Hf3Te [P1, #1], neutral Hf vacancy defect (next to 10 Hf and 3 Te), simulation box of 32 atoms / DFT (r2SCAN) / mean outward relaxation of the nearest neighbours around the defect -0.011 Å / maximum atomic displacement in the host lattice 0.792 Å
K2MgSnTe4 [I-42m, #121], neutral K vacancy defect, simulation box of 32 atoms / DFT (r2SCAN) / mean outward relaxation of the nearest neighbours around the defect -0.056 Å / maximum atomic displacement in the host lattice 0.428 Å
HfZrGe2 [R-3m, #166], neutral Ge vacancy defect, simulation box of 52 atoms / DFT (r2SCAN) / mean outward relaxation of the nearest neighbours around the defect 0.049 Å / maximum atomic displacement in the host lattice 0.054 Å
MgMoPd6 [P4/mmm, #123], neutral Pd vacancy defect (next to 2 Mg, 2 Mo and 8 Pd), simulation box of 32 atoms / DFT (r2SCAN) / mean outward relaxation of the nearest neighbours around the defect -0.045 Å / maximum atomic displacement in the host lattice 0.122 Å
Ge5Si [P21], neutral Ge vacancy (site 4 of 5), 24-atom cell / DFT (r2SCAN) / mean outward relaxation of the nearest neighbours around the defect -0.145 Å / maximum atomic displacement in the host lattice 0.326 Å
MoTiTe4 [P-6m2, #187], neutral Mo vacancy defect, simulation box of 24 atoms / r²SCAN+rVV10 / mean outward relaxation of the nearest neighbours around the defect -0.021 Å / maximum atomic displacement in the host lattice 0.049 Å
Cu2ZnSnS4 [P-42m], neutral Cu vacancy, 32-atom cell / DFT (r2SCAN) / mean outward relaxation of the nearest neighbours around the defect -0.039 Å / maximum atomic displacement in the host lattice 0.052 Å
La4Pt3Au [Pmm2, #25], neutral Pt-on-La antisite defect (next to 7 Pt), simulation box of 32 atoms / DFT (r2SCAN) / mean outward relaxation of the nearest neighbours around the defect 0.099 Å / maximum atomic displacement in the host lattice 0.493 Å
BaCuO6I [P312, #149], neutral Cu vacancy defect, simulation box of 54 atoms / DFT (r2SCAN) / mean outward relaxation of the nearest neighbours around the defect 0.234 Å / maximum atomic displacement in the host lattice 0.325 Å
Ti3TaWC5 [R3m, #160], neutral C vacancy defect (site 2 of 5), simulation box of 40 atoms / DFT (r2SCAN) / mean outward relaxation of the nearest neighbours around the defect 0.090 Å / maximum atomic displacement in the host lattice 0.107 Å
PtAu2Zn [P4/mmm, #123], neutral Zn-on-Pt antisite defect, simulation box of 32 atoms / DFT (r2SCAN) / mean outward relaxation of the nearest neighbours around the defect -0.005 Å / maximum atomic displacement in the host lattice 0.121 Å
Ag2CdGeTe4 [I-4, #82], neutral Ag vacancy defect (site 1 of 2), simulation box of 32 atoms / DFT (r2SCAN) / mean outward relaxation of the nearest neighbours around the defect -0.249 Å / maximum atomic displacement in the host lattice 0.277 Å
Ir3RhAl6 [P3m1, #156], neutral Al vacancy defect (site 3 of 6), simulation box of 30 atoms / DFT (r2SCAN) / mean outward relaxation of the nearest neighbours around the defect -0.015 Å / maximum atomic displacement in the host lattice 0.043 Å
cadmium oxide [Pm-3n, #223], neutral O vacancy defect, simulation box of 24 atoms / DFT (r2SCAN) / mean outward relaxation of the nearest neighbours around the defect -0.209 Å / maximum atomic displacement in the host lattice 0.217 Å
Ga2TeSe [P-6m2, #187], neutral Ga vacancy defect (next to 1 Ga and 3 Se), simulation box of 32 atoms / rev-vdW-DF2 / mean outward relaxation of the nearest neighbours around the defect 0.067 Å / maximum atomic displacement in the host lattice 0.762 Å
La2Pd4BiSb3 [P-4m2, #115], neutral Pd-on-Sb antisite defect (5-fold site), simulation box of 30 atoms / DFT (r2SCAN) / mean outward relaxation of the nearest neighbours around the defect 0.149 Å / maximum atomic displacement in the host lattice 0.298 Å
CuGa5Te8 [P-42m], neutral Ga vacancy (site 2 of 2), 28-atom cell / DFT (r2SCAN) / mean outward relaxation of the nearest neighbours around the defect -0.205 Å / maximum atomic displacement in the host lattice 0.243 Å
Ga4As3Sb [I-42m, #121], neutral Ga-on-Sb antisite defect, simulation box of 32 atoms / DFT (r2SCAN) / mean outward relaxation of the nearest neighbours around the defect -0.109 Å / maximum atomic displacement in the host lattice 0.109 Å
CoPtNi6 [P4/mmm], neutral Pt-on-Ni antisite (next to 4 Co and 8 Ni), 32-atom cell / DFT (PBEsol) / mean outward relaxation of the nearest neighbours around the defect 0.051 Å / maximum atomic displacement in the host lattice 0.056 Å
TaNi3 [P63/mmc], neutral Ta vacancy, 24-atom cell / DFT (r2SCAN) / mean outward relaxation of the nearest neighbours around the defect -0.022 Å / maximum atomic displacement in the host lattice 0.044 Å
YPtSi [Pnma, #62], neutral Pt vacancy defect, simulation box of 24 atoms / DFT (r2SCAN) / mean outward relaxation of the nearest neighbours around the defect 0.029 Å / maximum atomic displacement in the host lattice 0.282 Å
Nb2WMoSe8 [P-6m2, #187], neutral W-on-Se antisite defect (site 3 of 4), simulation box of 36 atoms / r²SCAN+D3(BJ) / mean outward relaxation of the nearest neighbours around the defect -0.085 Å / maximum atomic displacement in the host lattice 0.106 Å
CrTi2ZrN4 [I4/mmm, #139], neutral Cr vacancy defect, simulation box of 32 atoms / DFT (r2SCAN) / mean outward relaxation of the nearest neighbours around the defect 0.088 Å / maximum atomic displacement in the host lattice 0.122 Å
Ti3Rh4Au [R-3m, #166], neutral Rh vacancy defect (14-fold site), simulation box of 32 atoms / DFT (r2SCAN) / mean outward relaxation of the nearest neighbours around the defect -0.038 Å / maximum atomic displacement in the host lattice 0.137 Å
Ni3Cu [Cmmm, #65], neutral Cu vacancy defect, simulation box of 32 atoms / DFT (PBEsol) / mean outward relaxation of the nearest neighbours around the defect -0.040 Å / maximum atomic displacement in the host lattice 0.057 Å
Rb2Na3Br5 [C2/m, #12], neutral Br vacancy defect (next to 4 Na), simulation box of 30 atoms / DFT (r2SCAN) / mean outward relaxation of the nearest neighbours around the defect -0.045 Å / maximum atomic displacement in the host lattice 0.209 Å
Ta2RuFe3 [P6_3/mmc, #194], neutral Ru-on-Fe antisite defect, simulation box of 36 atoms / DFT (r2SCAN) / mean outward relaxation of the nearest neighbours around the defect 0.025 Å / maximum atomic displacement in the host lattice 0.070 Å
GaAl5P3As3 [Pm, #6], neutral As vacancy defect (site 1 of 3), simulation box of 24 atoms / DFT (r2SCAN) / mean outward relaxation of the nearest neighbours around the defect -0.164 Å / maximum atomic displacement in the host lattice 0.301 Å
NbNi2 [P63/mmc], neutral Nb-on-Ni antisite (site 1 of 2), 36-atom cell / DFT (r2SCAN) / mean outward relaxation of the nearest neighbours around the defect 0.079 Å / maximum atomic displacement in the host lattice 0.098 Å
Mg3Y3PdGa2 [P31m, #157], neutral Ga-on-Mg antisite defect, simulation box of 27 atoms / DFT (r2SCAN) / mean outward relaxation of the nearest neighbours around the defect -0.040 Å / maximum atomic displacement in the host lattice 0.109 Å
Sc2IrPt [Cmmm, #65], neutral Ir vacancy defect, simulation box of 32 atoms / DFT (r2SCAN) / mean outward relaxation of the nearest neighbours around the defect -0.036 Å / maximum atomic displacement in the host lattice 0.037 Å
BaY3Ru [P63/mmc], neutral Ru vacancy, 30-atom cell / DFT (r2SCAN) / mean outward relaxation of the nearest neighbours around the defect -0.007 Å / maximum atomic displacement in the host lattice 0.066 Å